| compound | space group | case | theory | result |
|---|---|---|---|---|
| Mo$_2$WS$_3$Se$_3$ | P3m1 | Ta$_{\mathrm{Mo}}$ center (next to 3 S and 3 Se), 1 in 8 | HSE06+D3(BJ) | ΔE$_{sub}$ -0.57 eV |
| MnCrV$_2$ (110) | Fm-3m | 8.1 Å film | HISS | calculated energy gap 0.00 eV |
| RuW$_4$Ta$_5$ (110) | P4/mmm | 9.0 Å film | DFT-r2SCAN | work function Φ 4.79 eV |
| FeHfGe (001) | I4/mmm | 13.1 Å film | DFT-r2SCAN | average nearest-neighbor distance 2.606 Å; geometric slab thickness excluding atomic radii 10.99 Å; minimum atomic pair distance r$_{min}$ 2.547 Å |